DFT results

Q: What does HISS give for Pd on Si's site in α-quartz SiO2 (P3221) (net spin 0 μB at charge -2 and 1 μB at charge -3) (remark: a lower electronic state was found; an unsure charge correction; one vibration describes it poorly; a lower state was found; such values missed their lab check)?
A: The Huang Rhys factor (charge -2, from the geometry of charge -3) is 82, the effective phonon energy (charge -2, along the -2/-3 configuration coordinate) is 19 meV, the Huang Rhys factor (charge -3, from the geometry of charge -2) is 86, the effective phonon energy (charge -3, along the -2/-3 configuration coordinate) is 18 meV and the emission width at 0 K (hole capture at charge -3) is 0.53 eV.

Q: What does HSE06 give for the H$_{i}$-C$_{O}$ associate in baddeleyite-type HfO$_{2}$ (at the O site with 3 Hf neighbors (average distance 2.08 Å), spin moment 0 μB in the +1 charge state and 1 μB in the 0 charge state) (remark: it has rearranged away from the named sites; a lower electronic state was found; one charge is never the lowest (negative U); one vibration describes it poorly; from an extrapolated curve; such values missed their lab check)?
A: The Huang Rhys factor (charge 0, from the geometry of charge +1) is 66.